Computed values

With r2SCAN meta-GGA, we obtain for the (001) facet of TiW7 (P4/mmm) (TiW-terminated, with 2 W beneath) a vacuum work function of 3.82 eV.
With r²SCAN with HSE06 band edges, we obtain for the P_Si defect in triclinic CaSi2O5 (on the 2i (0.37, 0.3, 0.93) site) a (-/+) defect level above the top of the valence band of 5.29 eV and a (-/+) defect level below the bottom of the conduction band of 1.65 eV.
Calculations on the V_S defect in Bi2MgS4 (C2/m) (on the 4i (0.17, 0, 0.68) site) with r²SCAN with HSE06 band edges (remark: further charges may be stable) yield a zero-phonon energy for hole capture at a centre of charge 0 of 1.17 eV, a relaxation energy for hole capture in charge state 0 of 0.48 eV, a mean phonon energy ħω for hole capture at q = 0 of 18 meV, a S (Huang–Rhys, lower bound) for h⁺ capture at q = 0 of 26.9, a classical energy barrier for hole capture by multiphonon emission at charge 0 of 0.25 eV and an emission peak energy for radiative hole capture in charge state 0 of 0.69 eV.
With r²SCAN+rVV10 with HSE06 band edges, we obtain for the Cd_i defect in ordered Hg0.25Cd0.75Te (P-43m) (optimal growth conditions for forming the defect) a formation energy for EF in the middle of the band gap of 1.12 eV.
With HSE06 hybrid DFT, we obtain for P_Ge-V_Ge in hexagonal germanium(IV) oxide (remark: P_Ge–v_Ge(-3) may not be converged; P_Ge–v_Ge can rearrange into a lower defect) a metastable (3-/2-) defect level above the top of the valence band of 3.89 eV and a metastable (3-/2-) defect level below the bottom of the conduction band of 1.58 eV.
Calculations on the (103) facet of stannite-type copper manganese tin selenide (terminated by a half layer of Mn, with Se beneath) with r2SCAN meta-GGA yield a direction-averaged surface stress (tensile positive) of 1.2 N/m.
With PBE0, we obtain for Li_Al-Y_Al in wurtzite aluminium nitride a (2-/-) defect level above the top of the valence band of 2.29 eV.
With r2SCAN meta-GGA, we obtain for the (10-10) facet of EuAl2Ge2 (P-3m1) (terminated by a half layer of Eu, with AlGe beneath) an outward relaxation of surface Eu atoms relative to the slab center of -0.12 Å.
Calculations on the neutral V_Si defect in chalcopyrite zinc silicon diphosphide (I-42d) (Si-rich limit) with r2SCAN meta-GGA (remark: ends as P on Si's site beside a vacancy of P) yield a ΔM_net of 0.0 μ_B.
Calculations on the (0001) facet of Cs3Cr2Br9 (P6_3/mmc) (Cs-terminated, with 3 Br beneath) with r²SCAN+U+rVV10 yield a direction-averaged surface stress (tensile positive) of 0.1 N/m.
With r²SCAN with HSE06 band edges, we obtain for Al on Zn's site in ZnTi(BO3)2 (P21/c) (in the growth that favours it most) (remark: further charges may be stable) a formation energy for EF in the middle of the band gap of -1.28 eV.
Calculations on Hf on Y's site next to a vacancy of Y in cubic Y2O3 (Ia-3) with HSE06 hybrid DFT yield a binding energy Eb (energy cost of separating the pair) for Fermi level in the middle of the gap of 1.05 eV, a binding energy Eb (energy cost of separating the pair) for Fermi level at the conduction band minimum of 0.37 eV and a binding energy Eb (energy cost of separating the pair) for neutral defects of 3.66 eV.
Calculations on the (010) facet of β-tin(II) tetraborate (terminated by Sn (out of SnB2), with 2 O, 2 B (out of SnB2) and O beneath, from the bulk band edges) with r2SCAN meta-GGA yield an ionization potential (IP) of 5.22 eV.
With r²SCAN with HSE06 band edges, we obtain for the P_i defect in zinc-blende aluminum monophosphide a (+/3+) defect level above the top of the valence band of 0.10 eV, a (+/3+) defect level below the bottom of the conduction band of 2.19 eV, a (0/+) defect level above the top of the valence band of 1.31 eV, a (0/+) defect level below the bottom of the conduction band of 0.98 eV, a (-/0) defect level above the top of the valence band of 1.45 eV and a (-/0) defect level below the bottom of the conduction band of 0.84 eV.
With r2SCAN meta-GGA, we obtain for the (0001) facet of HfRuGe (P-62m) (Ru3Ge2-terminated, with Hf3Ge beneath) a vacuum work function of 4.82 eV.
With r²SCAN+rVV10 with HSE06 band edges, we obtain for the F_Te defect in CsTmZnTe3 (Cmcm) (8f (0, 0.38, 0.55), growth conditions giving the lowest defect formation energy) a defect formation energy of the +1 charge state for EF at the valence band edge of 0.54 eV, a defect formation energy of the 0 charge state for EF at the valence band edge of 2.03 eV and a defect formation energy of the -1 charge state for EF at the valence band edge of 3.23 eV.
With HSE06 hybrid DFT, we obtain for the V_Si defect in Mg2SnSiP4 (I-4) a (+/2+) defect level above the top of the valence band of 0.55 eV, a (+/2+) defect level below the bottom of the conduction band of 1.79 eV, a (0/+) defect level above the top of the valence band of 0.68 eV, a (0/+) defect level below the bottom of the conduction band of 1.66 eV, a (2-/0) defect level above the top of the valence band of 1.95 eV and a (2-/0) defect level below the bottom of the conduction band of 0.39 eV.
With HSE06 hybrid DFT, we obtain for F migration by the vacancy mechanism in HfO2 (monoclinic, on O's site, paired with a vacancy of O, charge +3) (remark: The guest and the vacancy have formal charges of one sign, so they may repel, and be kept together only by the definition; this method missed its lab check) a barrier height for (1 0 0) in-plane migration of 1.46 eV.
Calculations on the (100) surface of Ba4Ag3Ga (Pmm2) (ending in Ba2AgGa over Ba2Ag2 and, on the other side, ending in Ba2Ag2 over Ba2AgGa) with r2SCAN meta-GGA yield an averaged surface energy E_surf of 0.53 J/m² and a mean tensile surface stress averaged over in-plane directions of 0.3 N/m.
With DD-RSH-CAM, we obtain for interstitial H in ZnAl2O4 spinel (Fd-3m) a (-/+) defect level above the top of the valence band of 5.95 eV and a (-/+) defect level below the bottom of the conduction band of 1.96 eV.
With HSE06 hybrid DFT, we obtain for the (101) facet of ordered Ge0.5Si0.5S2 (I-4) (terminated by a half layer of S, with S and Ge beneath, from the bulk band edges) an ionization potential (IP) of 7.23 eV.
Calculations on the (100) facet of α-tungstia (P4/ncc) (terminated by a half layer of WO, with O beneath, from the bulk band edges) with r2SCAN meta-GGA yield an ionization potential (IP) of 8.74 eV.
With r2SCAN meta-GGA, we obtain for Si_C-C_i in 4H-carborundum (remark: Si_C–C_i(+2) has rearranged away from the named sites) a binding energy Eb (energy cost of separating the pair) for Si_C⁰ + C_i²⁺ -> (Si_C–C_i)²⁺ of 3.15 eV.
With r2SCAN meta-GGA, we obtain for the neutral V_Sn defect in Zn2SnSiP4 (I-4) (Sn-rich limit) (remark: ends as P on Sn's site beside a vacancy of P) a ΔM_net of 0.0 μ_B.